At the r²SCAN level, a substitutional gold impurity at the silicon site (Au_{Si}) in alpha-quartz O2Si (P3221) (total spin moment of 1 μB in the -2 charge state and 0 μB in the -3 charge state, with a metastable structure in the -2 charge state) (remark: an unsure charge correction; such values missed their lab check) shows an emission width at 0 K (hole capture at charge -3) of 0.53 eV.

According to HISS, Re on Si's site in zinc-blende SiGe (F-43m) (an ordered alloy, net spin 1 μB at charge 0 and 0 μB at charge -1) (remark: such values missed their lab check) has an emission width at 0 K (electron capture at charge 0) of 0.09 eV and an emission width at 0 K (hole capture at charge -1) of 0.09 eV.

According to r²SCAN, a missing oxygen atom complexed with a missing oxygen atom (v_{O}–v_{O}) in beta-Ga2O3 (C2/m) (on O bonded to 3 Ga at 1.91 Å on average and O bonded to 4 Ga at 2.01 Å on average, magnetization 1 μB per cell at charge +3 and 0 μB per cell at charge +2, not the lowest-energy form at charge +2) (remark: one charge is never the lowest (negative U); the pair isn't bound at some charges; such values missed their lab check) has an emission width at 0 K (electron capture at charge +3) of 0.44 eV.

According to HSE06, a substitutional lead impurity at the hafnium site (Pb_{Hf}) in monoclinic HfO2 (N↑ − N↓ equivalent to 1 μB at q = -1 and 0 μB at q = -2) (remark: one charge is never the lowest (negative U); such values missed their lab check) has an emission width at 0 K (electron capture at charge -1) of 0.58 eV.

At the HSE06 level, a substitutional zinc impurity at the silicon site (Zn_{Si}) in β-N4Si3 (P63/m) (N↑ − N↓ equivalent to 1 μB at q = -1 and 0 μB at q = -2) (remark: such values missed their lab check) shows an emission width at 0 K (electron capture at charge -1) of 0.64 eV and an emission width at 0 K (hole capture at charge -2) of 0.53 eV.

According to DD-r²SCAN, a substitutional silver impurity at the gallium site (Ag_{Ga}) in GaN (N↑ − N↓ equivalent to 2 μB at q = 0 and 1 μB at q = -1) (remark: such values missed their lab check) has an emission width at 0 K (electron capture at charge 0) of 0.36 eV and an emission width at 0 K (hole capture at charge -1) of 0.34 eV.

According to r²SCAN, a gold substitutional (Au_{Si}) in Si (N↑ − N↓ equivalent to 2 μB at q = +1 and 1 μB at q = 0) (remark: the spin is unsure; a lower electronic state was found; such values missed their lab check) has an emission width at 0 K (electron capture at charge +1) of 0.06 eV.

At the r²SCAN level, an arsenic substitutional (As_{C}) in C (Fd-3m) (N↑ − N↓ equivalent to 0 μB at q = +1 and 1 μB at q = 0) (remark: depends on the cell's size; such values missed their lab check) shows an emission width at 0 K (hole capture at charge 0) of 0.16 eV.

According to DD-r²SCAN, a substitutional osmium impurity at the gallium site (Os_{Ga}) in GaInO4Zn (P2/m) (ordered cation arrangement, net magnetization 1 μB (q = +2), 0 μB (q = +1)) (remark: the spin is unsure; such values missed their lab check) has an emission width at 0 K (hole capture at charge +1) of 0.49 eV.

According to HISS, a carbon self-interstitial (C_{i}) in 4H-CSi (N↑ − N↓ equivalent to 1 μB at q = -1 and 0 μB at q = -2) (remark: such values missed their lab check) has an emission width at 0 K (hole capture at charge -2) of 0.45 eV.

At the DD-r²SCAN level, a missing zirconium atom (v_{Zr}) in ordered Hf0.5Zr0.5O2 (Pc) (N↑ − N↓ equivalent to 1 μB at q = -1 and 0 μB at q = -2) (remark: such values missed their lab check) shows an emission width at 0 K (electron capture at charge -1) of 0.63 eV.

At the DD-r²SCAN level, a substitutional selenium impurity at the oxygen site (Se_{O}) in corundum (Al2O3) (N↑ − N↓ equivalent to 0 μB at q = +4 and 1 μB at q = +3) (remark: it has rearranged away from the named sites; one charge is never the lowest (negative U); an unsure charge correction; such values missed their lab check) shows an emission width at 0 K (electron capture at charge +4) of 0.70 eV and an emission width at 0 K (hole capture at charge +3) of 0.78 eV.

At the r²SCAN level, antisite gallium on the arsenic sublattice (Ga_{As}) in CuAu-I ordered In0.5Ga0.5As (P-4m2) (N↑ − N↓ equivalent to 0 μB at q = 0 and 1 μB at q = -1) (remark: one charge would lose its carrier to a band; such values missed their lab check) shows an emission width at 0 K (hole capture at charge -1) of 0.09 eV.

According to DD-r²SCAN, a substitutional phosphorus impurity at the oxygen site (P_{O}) in MgO (N↑ − N↓ equivalent to 1 μB at q = +4 and 0 μB at q = +3) (remark: it has rearranged away from the named sites; one charge is never the lowest (negative U); an unsure charge correction; such values missed their lab check) has an emission width at 0 K (electron capture at charge +4) of 0.74 eV and an emission width at 0 K (hole capture at charge +3) of 0.69 eV.

According to r²SCAN, a substitutional cobalt impurity at the zirconium site (Co_{Zr}) in monoclinic O2Zr (P21/c) (N↑ − N↓ equivalent to 4 μB at q = -1 and 3 μB at q = -2) (remark: such values missed their lab check) has an emission width at 0 K (electron capture at charge -1) of 0.52 eV.

At the HISS level, a manganese substitutional (Mn_{Ge}) in Ge (N↑ − N↓ equivalent to 3 μB at q = 0 and 4 μB at q = -1) (remark: may be a broken-symmetry spin state; such values missed their lab check) shows an emission width at 0 K (electron capture at charge 0) of 0.08 eV and an emission width at 0 K (hole capture at charge -1) of 0.05 eV.